{"compound": "Y2GeSiO7", "space_group": "Cm", "system": "neutral Si on the Ge site, 55-atom cell, from the pure elements", "method": "r2SCAN+D3(BJ)", "remark": "doubtful: it includes the strain energy of another functional's geometry", "formation energy E_f [eV]": -3.7}